{"compound": "tetragonal ZnRh₅ (101)", "space_group": "P4/mmm, tetragonal", "system": "13.1 Å slab", "method": "HSE12s", "density of states within about 0.2 eV of the Fermi energy [states/eV per atom]": 0.785}
{"compound": "monoclinic Cu₂GeSSe₂", "space_group": "Cm, monoclinic", "system": "nitrogen-for-sulfur substitution, 1 of 6 replaced", "method": "N12", "computed maximum gap around the Fermi energy [eV]": 0.337, "computed highest occupied to lowest unoccupied eigenvalue gap [eV]": 0.000}
{"compound": "cubic Fe₃W", "space_group": "Pm3̄m, cubic", "method": "LDA", "net magnetic moment μ [μB per atom]": 0.00}
{"compound": "D023 MgAg3", "space_group": "I4/mmm", "system": "(100) surface, 4.1 Å film", "method": "r²SCAN", "avg. NN distance rNN [Å]": 2.842, "vertical distance between the film's topmost and bottommost nuclei [Å]": 2.196, "minimum nearest-neighbour distance [Å]": 2.819}